First-principles data

Calculations on bcc Ar with DFT (LDA) yield an electron effective mass of 0.50 m_0. Experimentally, Ar (solid, Fm-3m) has an electron mass of 0.45 m_e (from Wannier series of CH3I impurity, impurity exciton spectra).

With PBEsol+D3, we obtain for RbIBr2 (R-3m) (on the lattice of KIBr2) an electron effective mass of 0.68 m_0.

With HISS, we obtain for GaAlP2Te4Se4 (P1) (+1% [100] uniaxial strain, lateral dimensions fixed) an electron effective mass of 0.59 m_0.

With vdW-DF3-opt2, we obtain for AgKGe2H6 (Pm) (remark: doubtful: it relaxed to a cell whose proportions differ from the given one's by over 8%) an electron effective mass of 0.79 m_0.

With hybrid DFT (HSE06), we obtain for MgB2Se4 (I4/m) an electron effective mass of 0.50 m_0.

With DFT (r2SCAN), we obtain for Na2ThAs2 (P-3m1) an electron effective mass of 0.63 m_0.

Calculations on C16H14IN3S2 (P1) (at 6 GPa) with PBEsol+D3 yield an electron effective mass of 2.06 m_0.

With revTPSS, we obtain for SrHSeBr (P6_3mc) an electron effective mass of 0.47 m_0.

With TASK, we obtain for Zn3Mg3S4Se2 (P3m1) an electron effective mass of 0.28 m_0.

With TASK, we obtain for wurtzite MgTe (remark: doubtful) an electron effective mass of 0.23 m_0.

Calculations on PbBF5 (Pmn21) with DFT (r2SCAN) (remark: doubtful) yield an electron effective mass of 1.74 m_0.

Calculations on BiS2 (C2/m) (uniaxially strained by +1.6% along [001]) with rev-vdW-DF2 yield an electron effective mass of 0.39 m_0.

Calculations on GeSeO (P3_1) with DFT (LDA) yield an electron effective mass of 0.29 m_0.

With DFT (LDA), we obtain for BaRhO6I (P312) an electron effective mass of 1.17 m_0.

Calculations on Sc2LuLa3O9 (P3m1) with SCAN yield an electron effective mass of 1.76 m_0.

With DFT (LDA), we obtain for GaNBr (C2/m) (remark: doubtful) an electron effective mass of 1.02 m_0.

Calculations on C10H6B2F4N4 (C2/m) (pressure: 6 GPa) with rMS-RPBEl yield an electron effective mass of 3.52 m_0.

With DFT-PBEsol, we obtain for Al2Ga3InN6 (C222) an electron effective mass of 0.19 m_0.

With TASK, we obtain for Cd4STe3 (P-43m) (lattice fixed to that of Hg4STe3) an electron effective mass of 0.15 m_0.

Calculations on Ga2AlSb3 (Cm) with PBEsol+D3 (remark: doubtful: the gap is so narrow that the bands may be inverted) yield an electron effective mass of 0.02 m_0.

Calculations on As4Se2S3 (C2/c) (uniaxially strained by -1.2% along [100]) with r2SCAN+rVV10 yield an electron effective mass of 0.54 m_0.

Calculations on In3ScS6 (R32) (R32 chemical order, 50% hetero-pairs) with TM yield an electron effective mass of 0.18 m_0.

With rMGGAC, we obtain for In2CS (P-4m2) an electron effective mass of 0.27 m_0.

With DFT-PBEsol, we obtain for Al4InAs4Sb (I-4m2) (under biaxial strain of +2.4% in the (001) plane) an electron effective mass of 0.08 m_0.